Computed values

r²SCAN+rVV10 gives a (001)-stacked superlattice of perovskite-structured BaTiO3 and BaZrO3 (2/2 cation-layer stacking, stress-free) (remark: not checked against measurements) an energy of formation from the perovskites, 0.5 BaTiO3 + 0.5 BaZrO3 of 31.2 meV per formula unit.